DFT results

When an O atom (bonded to 3 In and 1 Ga; 3.15 Å from the defect) at an O vacancy holding two H (charge 0; as two H on metals; the missing O was bonded to 1 In and 2 Ga; nearest metals Ga at 2.0 Å, Ga at 2.0 Å, In at 2.4 Å, Zn at 2.9 Å and Zn at 3.0 Å) in non-crystalline InGaZnO4 is calculated with LAK on r2SCAN geometries (remark: such values missed their lab check; a learned potential made the glass), the quadrupole coupling C_Q of ¹⁷O is 2.44 MHz.